TaCoCuAl (P4mm) | GGA-PBE | ρλ figure of merit for basal-plane transport 9.044 10⁻¹⁶ Ω m² | ρλ along the c-axis 26.81 10⁻¹⁶ Ω m²
In3GaTeSe3 (P3m1, #156), (0001) in-plane biaxial strain of +2.4% | HSE (remark: doubtful: the gap is so narrow that the bands may be crossed or inverted) | calculated smallest direct gap 0.161 eV
ZrNb2N3 (C2/m) | GGA-PBE | cell volume per atom 11.2 A^3/atom
InGaSeTe (Ima2, #46) | MACE-MPA-0 (machine-learned potential) (remark: without LO-TO splitting) | highest Γ-point phonon frequency 238 1/cm
Sr2Ti2As2OF2 (I4/mmm, #139) | r²SCAN | cell volume per atom 17.7 A^3/atom
WMoSe2Te2 (P-6m2), +0.75% uniaxial strain along [1-100] | rVV10 | cell volume per atom 24.0 A^3/atom
ScGaN2 (R-3m, #166), constrained to the ScInN2 lattice | PW91 | calculated smallest direct gap 1.176 eV
Pd4Au3Ag2Sn3 (P-3m1, #164) | r²SCAN | crystallographic density Dx 12.44 g/cm^3 | average nearest-neighbour interatomic distance 2.772 Å | cell parameter a 4.630 Å | cell parameter along the c axis 11.42 Å | average first-shell bond length around the Sn site 2.990 Å
RuCuGa4 (Pmmm, #47) | MACE-MPA-0 (machine-learned potential) | Hill shear modulus 39.51 GPa | modulus of elasticity (Hill average) 103.7 GPa
TaW2MoS8 (P3m1, #156), uniaxial strain ∥ [1-100]: +1.5% | GFN1-xTB (tight binding) (remark: doubtful: it relaxed to a cell whose proportions differ from the given one's by over 8%) | cell volume per atom 17.3 A^3/atom
ZrSSe (P-6m2, #187), constrained to the MoSSe lattice | PBE+D3(BJ) | density of electronic states g(E) within roughly 0.2 eV on either side of the Fermi level 0.582 states/eV per atom
In2SSe2 (P-6m2, #187) | GGA-PBE | formation energy per atom -0.31 eV atom⁻¹
VN (Fm-3m, #225), at a pressure of 9 GPa | revPBE | DOS at the Fermi level 0.892 states/eV per atom | average electron speed at the Fermi level 4.310 10⁵ m/s
SnSi3Ge4 (P-4m2, #115) | GGA-PBE | cell parameter a 4.057 Å | cell parameter along the c axis 11.54 Å | crystallographic density Dx 4.315 g/cm^3 | average nearest-neighbour interatomic distance 2.467 Å
HfSnSe4, 2D form | LDA | formation energy per atom -0.73 eV atom⁻¹
AlGa3N4 (Pc) | GGA-PBE | mean Al-site bond distance (CN = 4) 1.911 Å
MoSe2, 2D form, uniaxial ΔL/L0 = +1.2% along the in-plane direction orthogonal to a shortest lattice vector | rSCAN | valence band maximum below the vacuum level 5.63 eV
CeZn5 (P6/mmm, #191), (11-20) in-plane biaxial strain of +2.4% | RPBE+D3 | net magnetization 0.14 Bohr magnetons per atom
WReS3Se, 2D form | r2SCAN+rVV10 (remark: doubtful) | work function φ 4.19 eV
RuCoNi2 (Cc) | GGA-PBE | density of electronic states g(E) within roughly 0.2 eV on either side of the Fermi level 1.453 states/eV per atom | DOS spin polarization near EF -32.08 % | maximum site-projected spin moment 1.620 Bohr magnetons
K2PO3F (Pnma, #62), +2.4% [100] uniaxial strain, lateral dimensions fixed | HSE06@PBE | calculated smallest direct gap 6.354 eV
LiInOTe (Pmm2, #25), (001) in-plane biaxial strain of +0.8% | LDA | cell parameter a 3.737 Å | b-axis length 4.094 Å | cell parameter along the c axis 5.227 Å | crystallographic density Dx 5.509 g/cm^3 | average nearest-neighbour interatomic distance 2.256 Å | minimum first-shell distance around O 2.103 Å
schreibersite (Fe3P), uniaxial strain ∥ [001]: -1% | GGA-PBEsol | calculated electronic band gap 0.00 eV
PBr3 (P63, #173), (0001) in-plane biaxial strain of +1% | r2SCAN+D3(BJ) | perpendicular strain ε⊥ along the (0001) normal -1.222 %